Simulation summary

Calculations on an O atom (of a hydroxyl; neighbours Ga at 1.93 Å (which has 5 O), In at 2.30 Å (6 O); H at 0.967 Å; 0.97 Å from the defect) at interstitial H (charge +1; as a hydroxyl; nearest metals Ga at 2.4 Å, In at 2.8 Å, Ga at 2.8 Å, Ga at 3.0 Å and In at 3.1 Å) in amorphous indium gallium zinc oxide with an atomic ratio of In:Ga:Zn = 1:4:1 (1 eV broadening applied, energy calibrant: measured ZnO peak) with LAK with a full core hole on r²SCAN geometries (remark: not checked against measurements; a learned potential made the glass) yield a maximum cross-section σ_max of the 1st of 3 O K-edge absorption peaks of 1.65 Mb, a σ_peak (O K-edge, 2nd of 3 peaks) of 0.72 Mb and a σ_peak (O K-edge XAS, peak 3 of 3) of 0.45 Mb.

Calculations on a shorted MIM structure with nickel-terminated NiAl(001) plates and a (001)-oriented P4mm PbZr0.5Ti0.5O3 insulator (16 cation planes thick, ending in (Zr,Ti)O2 below and PbO above, ordered alloy, CsCl-type NiAl strained to fit the film, abrupt single-domain model, polarized toward the top interface) with r²SCAN+rVV10 (remark: not checked against measurements) yield a polarization perpendicular to the film for the geometry of its central layers, taken at zero electric field of 80.2 μC/cm2, a displacement field D in the middle of the film of 79.0 μC/cm2, an out-of-plane strain ε_zz in the middle of the film (vs. bulk at the same in-plane lattice constants) of -0.3 % and a mean out-of-plane polar cation–anion off-centring in the bulk material of 0.42 angstrom.

With r2SCAN, we obtain for the (B_Be–H_i) defect complex in bromellite (beryllia) (charge -4, C1 symmetry, atom: the defect's H, with 1 B as neighbours) (remark: the structure may be metastable in r2SCAN) a highest single-atom vibrational wavenumber with all other atoms frozen of 2789 cm^-1, an Einstein-oscillator wavenumber ν̃_E for one atom vibrating along its second-stiffest axis in an otherwise rigid lattice of 1156 cm^-1 and a ν̃_E (softest axis, all other atoms fixed) of 829 cm^-1.

With RPBE on rescaled r²SCAN geometries, we obtain for a free-standing 0.8 nm diameter [110] nanowire of Pt2Si in I4/mmm (18 atoms per repeat, as Pt12Si6, 300 K, current along the wire) (remark: not checked against measurements; very sensitive to the Fermi level) a ballistic conductance of 1.18 G₀, a conductance per unit cross-section in the ballistic limit of 0.179 ×10¹⁵ S/m², a ballistic conductance per area normalized to the bulk value of 0.335 and a σ/σ_bulk (same constant τ) of 0.0829.

Calculations on gaseous SnCl2(NEt2) (name: dichloro(diethylamido)tin) with G0W0@ωB97X-D3(BJ)//ωB97X-D3(BJ) (remark: not checked against measurements) yield a binding energy of occupied level 7, counted from the highest, with levels of like energy grouped of 11.8 eV, a binding energy of occupied level 8, counted from the highest, with levels of like energy grouped of 12.0 eV, a binding energy of occupied level 9, counted from the highest, with levels of like energy grouped of 12.3 eV, a binding energy of occupied level 10, counted from the highest, with levels of like energy grouped of 13.2 eV, a binding energy of occupied level 11, counted from the highest, with levels of like energy grouped of 13.6 eV and a binding energy of occupied level 12, counted from the highest, with levels of like energy grouped of 13.9 eV.

Calculations on an As vacancy near the interface of pseudomorphic Al0.25Ga0.75As on GaAs(001) (depth 3.5 Å in GaAs from interface 1, 4 Ga nearest neighbours) with TASK (remark: one site in one model; the defect moves or rebonds away from this site; not converged with the cell's size; the same calculation in HSE06 missed its lab check) yield a thermodynamic charge transition level ε(-1/-3) referenced to the GaAs valence band maximum of 0.79 eV.

Calculations on the gas-phase protolysis Pt(MeCp)(CH3)3 + CH3C(O)OH → Pt(CH3C(O)O)(CH3)3 + MeCpH (MeCpH: 1-methylcyclopentadiene) with transition-state theory with Eckart tunneling on ωB97M-V//ωB97X-D3(BJ) (remark: this method missed its lab check on rates; part of the path wasn't followed, so the barrier may be higher) yield a log10 of the per-collision reaction probability at 100 °C in the high-pressure limit of -16.4, a log10 of the per-collision reaction probability at 200 °C in the high-pressure limit of -14.4, a log10 of the per-collision reaction probability at 300 °C in the high-pressure limit of -13.0 and a log10 of the per-collision reaction probability at 400 °C in the high-pressure limit of -11.9.

With PBEsol on rescaled r²SCAN geometries, we obtain for the C_i defect in hafnium metal in P63/mmc (most favorable site, C 6-fold coordinated to Hf, μ_C referenced to CH4 consumed and H2 formed) (remark: the same calculation in r2SCAN missed its lab check on heats of solution) a dissolution energy neglecting zero-point vibrations of -0.50 eV and a solution energy including r2SCAN zero-point energy of -1.05 eV.

Calculations on an isolated Al adatom on Cu(110) with RPBE (remark: the same calculation in r2SCAN+rVV10 missed its lab check on metal adatoms) yield an E_ads (vs. isolated atom, negative = bound) of -3.318 eV.

With r²SCAN+rVV10, we obtain for the etch step (*O)2SiF2 + CF3(g) → (*O)SiF2• + *OCF3 (CF3• breaking the Si-O back bond, from the O side; once the site has reacted with 1 HF) on α-cristobalite SiO2(101) with 4.9 F per nm² (1.63 nm² cell) a ZPE correction to the reactant adsorption energy of 0.02 eV.

With HSE06 on r²SCAN geometries, we obtain for a Zn atom (bonded to 4 O; 3.29 Å from the defect) at an O vacancy holding one H (charge +1; as H on metal; the missing O was bonded to 3 In and 1 Zn; nearest metals Zn at 2.0 Å, In at 2.3 Å, In at 2.4 Å, In at 2.8 Å and In at 2.8 Å) in amorphous In-Ga-Zn oxide (In:Ga:Zn = 5:1:6) (remark: such values missed their lab check; a learned potential made the glass) a ⁶⁷Zn quadrupole coupling constant (C_Q) of 20.6 MHz.

Calculations on layered hexagonal phase of AlN containing lithium at 4.17% and tantalum at 4.17% of the cation sites, constrained to stay flat (fully relaxed Al44Li2Ta2N48 supercell, one special quasi-random structure) with r²SCAN+rVV10 yield a Q_Bader(Al), mean of 2.53 e, a Q_Bader(Li), mean of 0.87 e, a Q_Bader(Ta), mean of 2.58 e and a Q_Bader(N), mean of -2.46 e.

With HISS, we obtain for a Ge vacancy near the interface of HfO2/SiO2 on Si0.75Ge0.25(001) strained to Si (4.5 Å into the Si0.75Ge0.25 from interface 4, the lower (001) face of Si0.75Ge0.25 against SiO2, at a site bonded to 1 Ge + 3 Si) (remark: one site in one model; one charge is only metastable; a nearby site is lower; a lower state of another sort isn't counted; not converged with the cell's size; the same calculation in HSE06 missed its lab check) a thermodynamic charge transition level ε(+2/+1) referenced to the Si0.75Ge0.25 valence band maximum of -0.27 eV.

Calculations on vanadium incorporated on the Zr sublattice in monoclinic zirconium oxide (total magnetization (μB): 0 for q = +1, 1 for q = 0) with HSE06 yield a (0/+) donor level above the valence band of 1.80 eV and a donor ionization energy (0/+) of 3.49 eV.

With HSE06, we obtain for Nb on Hf's site next to Sn on Hf's site in monoclinic HfO2 in P21/c (charge 0, spin 1/2, about C1 symmetry, nucleus: Hf with 7 O at 2.05 to 2.26 Å, 4.04 Å from the atom with the most spin) (remark: hardly checked against measurements for such a metal; the isotropic part lacks core polarization) an isotropic component of the ¹⁷⁷Hf hyperfine tensor of 5.22 MHz and an axial part (A∥ − A_iso)/2 of the ¹⁷⁷Hf hyperfine tensor of 0.53 MHz.

Calculations on an intermediate of the gas-phase protolysis Ru(C2H5)Cp(CO)2 + H2O2 → Ru(OOH)Cp(CO)2 + C2H6 (singlet, in which the incoming O or N is bound to a CO's carbon) with ωB97X-D3(BJ) yield a Ru–C distance (bond broken in the reaction) of 2.62 angstrom, a Mayer bond index of the Ru-C bond that the reaction cleaves of 0.24, a H–O distance (bond broken in the reaction) of 2.91 angstrom, a Mayer bond index of the H-O bond that the reaction cleaves of 0.00, a Ru-O bond distance (bond that forms during the reaction) of 2.88 angstrom and a Mayer bond order of the new Ru–O bond made by the reaction of 0.04.

Calculations on the band of the antisymmetric N-H stretch of NH2 bonded to Si (the higher in wavenumber of 2 such; one mode per cell) at the reacting site before the step N-H* + HfCl4 → N-HfCl3* + HCl on a-Si3N4 with NH2 and NH surface densities of 4.3 and 4.3 nm⁻² (A_cell = 1.2 nm²) with PBEsol (remark: not checked against measurements; one small patch, and a learned potential made the glass; rough, from few k-points) yield an IR band intensity per simulation cell (sum over both field directions parallel to the surface) of 74 km/mol.

With r²SCAN (VASP), we obtain for Tl on B's site at the coherent twin boundary on (111) in BP in F-43m (a rotation twin, charge 0) a minimum Tl–P separation for the site nearest the fault plane of 2.344 angstrom, an off-center displacement of Tl at the site closest to the fault plane of 0.03 angstrom, a Bader charge of Tl far from the fault of 0.3 e, a shortest nearest-neighbour distance d(Tl–P) at a site remote from the fault of 2.342 angstrom, a Tl off-site displacement (far from the fault plane) of 0.01 angstrom and a relaxation volume at a bulk-like site far from the fault plane of 23.5 Å^3.

With DD-r²SCAN + one-dimensional multiphonon theory with HSE06 coupling, we obtain for vanadium incorporated on the Si sublattice in sinoite (disilicon dinitride oxide) (total magnetization (μB): 2 for q = -1, 3 for q = -2) (remark: such values missed their lab check badly, and real capture can be far faster) an electron capture cross-section σ_n at room temperature via direct multiphonon emission, defect charge q = -1 before capture of 2e-19 cm².

Calculations on gaseous SnHCl (name: chlorohydridotin) with G0W0@ωB97X-D3(BJ)//ωB97X-D3(BJ) (remark: not checked against measurements) yield a binding energy of occupied level 2, counted from the highest, with levels of like energy grouped of 11.5 eV, a binding energy of occupied level 3, counted from the highest, with levels of like energy grouped of 12.2 eV, a binding energy of occupied level 4, counted from the highest, with levels of like energy grouped of 16.0 eV and a binding energy of occupied level 5, counted from the highest, with levels of like energy grouped of 24.3 eV.

Calculations on an added Be atom in a-TiSi (seeded in the largest open-volume sites and relaxed, site-averaged) with PBEsol on r²SCAN geometries (remark: the same calculation in r2SCAN missed its lab check; a learned potential made the glass; some hops end in hardly any well; single hops understate the barrier to diffusion) yield a smallest single-jump activation barrier of 0.97 eV and a saddle-point solution energy of the lowest-barrier hop vs. bulk Be of 0.99 eV.

Calculations on S substituting for Si at the coincidence interface of C54 TiSi2(001) with N-terminated wurtzite AlN(000-1) (substituting for Si 1.3 Å from the interface plane, one solute atom per 0.79 nm², matched at 4:9 surface cells, rotated by 0.1°, AlN strained by 2.5% and 1.9%, with a the shortest axis and c the longest) with r2SCAN (remark: not checked against measurements; an idealized interface, with no sites tried inside the AlN) yield a segregation energy relative to a substitutional site in bulk TiSi2 (negative = favorable segregation) of -0.32 eV.

Calculations on a self-supporting film (orientation (110), thickness 0.83 nm) of osmium monosilicide in Pm-3m (4-layer slab at 300 K, current in the [001] direction) with PBEsol + non-self-consistent spin-orbit coupling on rescaled r²SCAN geometries (remark: not checked against measurements) yield a ballistic conductance per unit width at E − E_F = -0.2 eV of 7.39 G₀/nm, a ballistic conductance per unit width at E − E_F = -0.1 eV of 8.54 G₀/nm, a ballistic conductance per unit width at E − E_F = +0.1 eV of 8.13 G₀/nm and a ballistic conductance per unit width at E − E_F = +0.2 eV of 8.12 G₀/nm.

With HSE06-D3(BJ)//r²SCAN+rVV10, we obtain for the reaction O-H* + SiH3(NiPr2) → O-SiH3* + HNiPr2 (first ligand exchange) on Si0.5Ge0.5(100):OH,H with OH bonded to each dimer Si and H to each dimer Ge, on alternate sides of the row (lateral cell area of 1.22 nm²) (remark: r2SCAN+rVV10 missed its lab check on barriers; one random arrangement of the alloy) a surface reaction barrier from the adsorbed reactant, E_act of 0.40 eV, a transition state energy with respect to the isolated reactants of -0.37 eV, a reverse activation energy from the adsorbed products of 0.90 eV and an effective energy barrier including the desorption step (largest climb from any state to any later state) of 0.40 eV.